Computed values

formula & system & functional & result \\
\hline
gaseous NH3 & - & ωB97X-D3(BJ) & permanent dipole moment 1.70 D \\
an isolated pair of neutral Na and Sc atoms & lowest electronic state found, positive if the Sc end is positive & scalar-relativistic r2SCAN & dipole moment function μ(R) at R = 0.4 Å 2.09 D; dipole moment function μ(R) at R = 0.45 Å 0.64 D; dipole moment function μ(R) at R = 0.5 Å 0.21 D; dipole moment function μ(R) at R = 0.6 Å 0.82 D; dipole moment function μ(R) at R = 0.7 Å 2.84 D; dipole moment function μ(R) at R = 0.8 Å 2.32 D \\
gaseous [LaEt3]2 & - & PBE0-D3(BJ) & total dipole moment 0.14 D; E_HOMO -5.06 eV; calculated E_LUMO − E_HOMO 4.66 eV; E_ZPE 988.8 kJ mol⁻¹; S° at T = 298 K 741 J/(mol K); harmonic ν̃ of the most intense IR band 3054 1/cm \\
gaseous Y(guan)3 & guan: N,N'-diisopropyl-2-dimethylamidoguanidinato & PBE0-D3(BJ) & total dipole moment 0.00 D; E_HOMO -5.53 eV; calculated E_LUMO − E_HOMO 5.28 eV; E_ZPE 2282.3 kJ mol⁻¹; S° at T = 298 K 1089 J/(mol K); harmonic ν̃ of the most intense IR band 1557 1/cm \\